DFT results

At the AM05 level, TiHfWC$_{3}$ [Imm2, #44] shows an enthalpy of formation of -0.6 eV/atom.

At the CAM-B3LYP level, CuPN$_{2}$ [I$\bar{4}$2d, #122] ((110) biaxial strain, ε = -2.4%) shows a calculated E$_{g}$ (direct) of 6.892 eV.

According to PET-MAD-S 1.6 (machine-learned potential), Sr$_{2}$AuP [R$\bar{3}$m, #166] has a bulk modulus of 40 GPa.

At the r2SCAN+D3(BJ) level, PtNO2F6 [Cmmm] shows a lowest zone-centre optic mode frequency (negative when imaginary) of -318.5 cm^-1.

At the DFT (PBEsol) level, ordered LiCaAs$_{0.5}$P$_{0.5}$ [P$\bar{4}$m2, #115] shows an elastic stiffness c44 of 13.47 GPa, a highest Γ-point phonon frequency of the simulation cell of 346.6 cm^-1, a Hill-averaged Poisson ratio of 0.302, an isotropic aggregate V$_{P}$ of 5.271 km s⁻¹, an aggregate shear-wave velocity V$_{S}$ of 2.805 km s⁻¹ and a Debye temperature derived from elastic moduli of 328.2 K.

According to DFT (r2SCAN), Na$_{2}$Bi$_{2}$O$_{2}$SSe [P4mm, #99] (-0.75% uniaxial deformation along [001]) has a lowest zone-centre optic mode frequency (negative when imaginary) of -41.39 cm^-1, a mean clamped-ion dielectric constant of 7.252 and a n$_{∞}$ (orientational average) of 2.693.

At the DFT (PBEsol) level, YNiB2 [Amm2] (+2.25% uniaxial strain along [100], other dimensions held) shows a density of electronic states g(E) within roughly 0.2 eV on either side of the Fermi level of 0.659 states/eV per atom, an avg. Fermi velocity v$_{F}$ of 2.568 10⁵ m/s, an E$_{strained}$ − E$_{unstrained}$ of 3.863 meV per atom and a uniaxial tensile stress (negative in compression) of 4.067 GPa.

According to PBEsol+DMFT, Au$_{3}$Pd$_{2}$In [P$\bar{6}$m2, #187] (with the lattice vectors of Au$_{3}$Ag$_{2}$In) has a largest screened d-shell local moment in the paramagnetic phase of 0.012 μB, a largest equal-time local magnetic moment of any d shell of 0.635 μB and a ratio of the quasiparticle effective mass to the band mass of 1.016.